r2SCAN run on orthorhombic PdZn5 (space group Cmmm, no. 65) finished: 11 component of the elastic stiffness tensor in Voigt notation = 149 GPa, 12 component of the elastic stiffness tensor in Voigt notation = 101 GPa, 13 component of the elastic stiffness tensor in Voigt notation = 112 GPa, 22 component of the elastic stiffness tensor in Voigt notation = 146 GPa, 23 component of the elastic stiffness tensor in Voigt notation = 107 GPa, 33 component of the elastic stiffness tensor in Voigt notation = 141 GPa
r2SCAN+rVV10 run on orthorhombic BiAuO3 (space group Pnma, no. 62) finished: 11 component of the elastic stiffness tensor in Voigt notation = 85.9 GPa, 12 component of the elastic stiffness tensor in Voigt notation = 54.8 GPa, 13 component of the elastic stiffness tensor in Voigt notation = 24.3 GPa, 22 component of the elastic stiffness tensor in Voigt notation = 169 GPa, 23 component of the elastic stiffness tensor in Voigt notation = 41.5 GPa, 33 component of the elastic stiffness tensor in Voigt notation = 142 GPa
r2SCAN+rVV10 run on Li2ReCl6 (space group R-3) finished: 15 component of the elastic stiffness tensor in Voigt notation = 1.5 GPa
r2SCAN run on monoclinic Sc2Ti3Si4 (space group P2_1/c, no. 14) finished: 46 component of the elastic stiffness tensor in Voigt notation = -6.4 GPa